Calculated properties

[r²SCAN] 4H-silicon carbide, F incorporated on the C sublattice complexed with a C antisite on the Si site, at the h site of Si and the k site of C, spin moment 1 μB in charge state +2 and 0 μB in charge state +1 (remark: may be a broken-symmetry spin state; other motions may carry the capture; one vibration describes it poorly; such barriers missed their lab check, and real ones can be far lower): electron capture barrier from Marcus theory (initial charge state +2) = 0.47 eV
[HSE06 ΔSCF on r²SCAN+rVV10 geometries] α-cristobalite SiO2(101) surface with 4.9 single silanol groups per nm², C atom (in a molecule with no bond to the surface; bonded to 2 H and 2 C; one of 2 alike) of intact adsorbed BuNH2, surface coverage 0.61 nm⁻² (remark: not checked against measurements): core-level C 1s binding-energy shift (relative to C bonded to 2 H and 2 C in gaseous BuNH2, a mean over 2 such atoms) = -0.27 eV